Computed values

ωB97M-V/SMD//B3LYP-D4 run on second transition state in the aqueous cleavage of the Si-Si bond of Si(SiH3)2(OH)-SiH3 (a cluster model of silicon) by F⁻, 1 further explicit water, etchant at 1 mol/L, associative path; at this point: Si-Si breaks finished: Wiberg bond index of the Si–Si bond to the leaving group = 0.23, IAO atomic charge at the Si centre = 1.06 e, IAO partial charge of the leaving silicon atom = -0.24 e
ωB97M-V/SMD//B3LYP-D4 run on third transition state in the aqueous oxidation of the Si-Si bond of Si(OH)3-SiH2OH (a cluster model of silicon) by HO2⁻, 3 further explicit waters, etchant at 1 mol/L, multistep oxidation; at this point: Si-O forms, Si-Si breaks, O-O breaks and H transfer finished: Wiberg bond index of the Si–Si bond to the leaving group = 0.65, IAO atomic charge at the Si centre = 1.57 e, IAO partial charge of the leaving silicon atom = 0.75 e
ωB97M-V/SMD//B3LYP-D4 run on first intermediate in the aqueous cleavage of the Si-Si bond of Si(OH)2F-SiH3 (a cluster model of silicon) by F⁻, 3 further explicit waters, etchant at 1 mol/L, associative path; at this point: adduct finished: Wiberg bond index of the Si–Si bond to the leaving group = 0.87, IAO atomic charge at the Si centre = 1.60 e, IAO partial charge of the leaving silicon atom = 0.27 e
ωB97M-V/SMD//B3LYP-D4 run on first intermediate in the aqueous cleavage of the Si-Si bond of Si(SiH3)(NH2)(OH)-SiH3 (a cluster model of silicon with nitrogen) by OH⁻, 3 further explicit waters, etchant at 1 mol/L, associative path; at this point: adduct finished: Wiberg bond index of the Si–Si bond to the leaving group = 0.74, IAO atomic charge at the Si centre = 1.18 e, IAO partial charge of the leaving silicon atom = 0.13 e